DFT results

Mn$_3$Ga (Pm-3m, no. 221) by r2SCAN => energy of formation -0.12 eV per atom
Cu2MnHfS4 (Pc) by r2SCAN+rVV10 => energy of formation -1.03 eV per atom
BaCrMoTe$_4$ (P-1, no. 2) by r2SCAN => energy of formation -0.77 eV per atom
rocksalt ZrAs, nonmagnetic calculation by r2SCAN+rVV10 => energy of formation -1.29 eV per atom
Ba$_2$Sr$_3$(BO$_3$)$_3$Cl (C222$_1$, no. 20) by r2SCAN => energy of formation -3.07 eV per atom
Ru2VO5 (P21/c) by r2SCAN+U => energy of formation -1.60 eV per atom
YMoN2 (Pnma) by r2SCAN => energy of formation -1.31 eV per atom
Cu$_4$MgO$_3$ (P-1, no. 2) by r2SCAN => energy of formation -0.94 eV per atom
UCo (Fd-3m, no. 227) by r2SCAN => energy of formation -0.18 eV per atom
LuOsPd (P1) by r2SCAN => energy of formation -0.54 eV per atom
ZrSnO3 (R-3c) by r2SCAN+rVV10 => energy of formation -2.60 eV per atom
Hf$_2$Mn$_4$AuGa$_2$C$_3$ (Cmcm, no. 63) by r2SCAN => energy of formation -0.41 eV per atom
La2TbTiO6 (Pmmm) by r2SCAN+U => energy of formation -3.57 eV per atom
TiMo3Sn2 (P4/mmm) by r2SCAN => energy of formation 0.12 eV per atom
Sr3CoNbN4 (P-1) by r2SCAN => energy of formation -0.92 eV per atom
SnSe$_7$ (P-1, no. 2) by r2SCAN+rVV10 => energy of formation -0.12 eV per atom
Ti$_2$O$_3$(SO$_4$) (C2, no. 5) by r2SCAN+rVV10 => energy of formation -2.58 eV per atom
Fe$_3$Ta$_2$Mo$_2$O$_{12}$ (P1, no. 1) by r2SCAN+U => energy of formation -2.24 eV per atom
Th$_2$CoC$_2$ (I4/mmm, no. 139) by r2SCAN => energy of formation -0.37 eV per atom
FeAlSb (I4/mmm, no. 139) by r2SCAN+rVV10 => energy of formation 0.05 eV per atom
Mg2MnVO4 (P2/m) by r2SCAN => energy of formation -2.50 eV per atom
ordered Cd$_{0.2}$Zn$_{0.8}$O (I4/mmm, no. 139) by r2SCAN => energy of formation -1.29 eV per atom
Mg$_4$TaN$_4$ (P-1, no. 2) by r2SCAN => energy of formation -1.06 eV per atom
Hf$_3$Ni$_2$Si$_3$ (Cmcm, no. 63) by r2SCAN => energy of formation -0.90 eV per atom
CuNi$_2$O$_4$ (C2/c, no. 15) by HSE06 => energy of formation -0.93 eV per atom
Mo$_2$Mn$_4$Zn$_3$Al$_2$B$_2$ (Cmmm, no. 65) by r2SCAN => energy of formation -0.27 eV per atom
La$_2$SnO$_5$ (Pccn, no. 56) by r2SCAN+rVV10 => energy of formation -3.11 eV per atom
Cu$_5$Si$_2$ (P2$_1$/m, no. 11) by r2SCAN => energy of formation -0.01 eV per atom
SbTe$_5$ (P2/m, no. 10) by optB86b-vdW => energy of formation -0.01 eV per atom
Fe$_7$RuO$_{12}$ (P1, no. 1) by r2SCAN+U => energy of formation -1.60 eV per atom
Ni3Ga2Ge (P63/mmc) by r2SCAN => energy of formation -0.37 eV per atom
Rb$_7$Li$_5$Cd$_3$Mn$_2$Fe$_2$Se$_{14}$ (C2, no. 5) by r2SCAN+rVV10 => energy of formation -1.16 eV per atom